a calculation of effective masses (r²SCAN on HSE06's structure, without spin-orbit coupling) run on SnSiO4 (space group I41/amd) finished: hole effective mass in the lightest direction = 1.87 m0, largest principal effective mass of holes = 5.92 m0, energy separation between the highest and second-highest valence bands at the VBM k-point = 0.34 eV, minimum energy separation to the next conduction band for states near the CBM = 1.94 eV, smallest separation ΔE_min to the next band for near-edge hole states = 0.26 eV
r²SCAN+rVV10 run on Na2PbBi (space group Fm-3m) finished: minimum plasma frequency over polarization directions = 7.18 eV, fraction of incident solar radiation absorbed by a flat surface = 12 %, localized surface plasmon resonance quality factor −ε1/ε2 at 800 nm = 2.12, second-largest principal plasma energy ħω_p as a fraction of the largest = 1
r²SCAN, of the electrons alone, at long wavelengths run on GaF3 (space group R-3c) finished: double refraction = 0.011, refractive index (RI) = 1.504 [expt.: refractive index = 1.457 (at 589 nm, only one index listed)]
a thermal average over PBEsol's bands (fitted to HSE06's, with spin-orbit coupling) run on Cd2SbI (space group I-42d), carriers: electrons finished: m*_cond (electrons, HSE06 bands) = 0.122 m0
r²SCAN+rVV10, averaged at 300 K run on Rb2NaInI6 (space group Fm-3m) finished: mean hole effective mass mh* = 1.25 m0
derived from harmonic phonons (r²SCAN+U, with PBEsol+U's Born charges) run on Ni4CoO5 (space group I4/m) finished: harmonic volumetric phonon heat capacity ρc_v at 298 K calculated with r²SCAN+U = 3.63 MJ/(m³·K)
BEEF-vdW run on SrBeSi (space group P-6m2), compare: mixture finished: E_f (BEEF-vdW) = -0.254 eV atom⁻¹, σ(ΔEf) over the BEEF-vdW ensemble = 0.125 eV atom⁻¹, ensemble uncertainty of the reaction energy for formation from the competing phases = 76 meV atom⁻¹, fraction of the ensemble in which it is lower in energy than the mixture of competing phases = 23 %
the Bethe-Salpeter equation (on r²SCAN's bands) run on SbNF8 (space group Cm) finished: Eb^BSE (lowest singlet exciton) = 1.654 eV
G0W0 with the Bethe-Salpeter equation (from r²SCAN) run on LaF3 (space group P63/mmc) (remark: estimated for the indirect exciton, with the direct one at 10.56 eV) finished: calculated optical energy gap from BSE on top of G0W0 = 10.39 eV [expt.: LaF3 (P-3c1): band gap = 9.7 eV]
r²SCAN+rVV10 run on As2O2S (space group P21212) finished: crystallographic density Dx = 3.80 g/cm³, cohesive energy Ec = 3.84 eV atom⁻¹
r²SCAN run on YTeCl (space group P21/m) finished: high-frequency dielectric constant = 4.58
HSE06 run on Li2BaGeSe4 (space group I-42m) finished: formation enthalpy = -1.3 eV atom⁻¹
r²SCAN run on Mn4BeB4 (space group Immm) finished: crystallographic density Dx = 5.89 g/cm³, energy relative to competing phases = 60 meV atom⁻¹, cohesive energy Ec = 4.98 eV atom⁻¹, DOS at EF = 0.40 per eV per atom
PBEsol run on NaBaCoH6 (space group F-43m) finished: crystallographic density Dx = 3.55 g/cm³
at 0 K, r²SCAN run on Li2ZnSe2 (space group P3m1) finished: largest clamped electro-optic coefficient = 4.29 pm/V, clamped n³r along the optimal direction = 51.7 pm/V, highest ratio of constant-strain n³r to relative permittivity along the field = 4.06 pm/V
r²SCAN+rVV10 run on Cs2PoBr6 (space group P-3m1) finished: net magnetization = 0.0 Bohr magnetons per atom
PBEsol, harmonic run on Li4WO5 (space group I4/m) finished: minimum PBEsol ω_opt at Γ (< 0 if imaginary) = -179 cm-1, ω_max(Γ) (PBEsol, no NAC) = 774 cm-1, lowest cell-doubling zone-boundary phonon frequency from PBEsol (imaginary frequencies given as negative) = -130 cm-1, GGA-PBEsol frequency of the leading phonon instability (negative, 0 if absent) = -179 cm-1, maximum lattice vibrational frequency at the PBEsol level = 849 cm-1
the Bethe-Salpeter equation (on r²SCAN's bands) run on Li2BeCl4 (space group I-4), gap: G0W0 finished: Eb^BSE (lowest singlet exciton) = 1.265 eV, E(first bright exciton) − E(S1) = 0.000 meV, total oscillator strength of the lowest bright exciton = 1.65 per nm³, E(S1) − E(T1) = 275.9 meV
HSE06 run on HfSBr2 (space group Immm) finished: calculated band gap = 1.5 eV
r²SCAN run on Ta2O5 (space group P-1) finished: net magnetization = 0.0 Bohr magnetons per atom
r²SCAN run on K2PtAs2 (space group Cmcm) finished: high-frequency dielectric constant = 8.19, lowest zone-centre optical mode frequency = 24 cm-1, highest zone-centre phonon wavenumber with the longitudinal-optical (LO) correction = 290 cm-1
r²SCAN+rVV10, averaged at 300 K run on Rb2TeI6 (space group Fm-3m) finished: mean hole effective mass mh* = 1.20 m0
r²SCAN run on M-type LuTaO4 (remark: without LO-TO splitting) finished: highest Γ-point phonon frequency = 824 cm-1
r²SCAN+rVV10 run on Y2Tl3O2 (space group P4/mmm) finished: crystallographic density Dx = 8.81 g/cm³, energy relative to competing phases = 50 meV atom⁻¹, cohesive energy Ec = 5.01 eV atom⁻¹, DOS at EF = 0.27 per eV per atom